First-principles data

HSE06 hybrid DFT predicts that the Ta_{i} defect in ordered Ga0.75Al0.25P [P-43m] (ordered alloy) has a Ta–Ga nearest-neighbour bond length for charge +2 of 2.61 angstrom, a Ta–Ga nearest-neighbour bond length for charge +1 of 2.56 angstrom, a Ta–Ga nearest-neighbour bond length for charge 0 of 2.55 angstrom and a Ta–Ga nearest-neighbour bond length for charge -1 of 2.53 angstrom.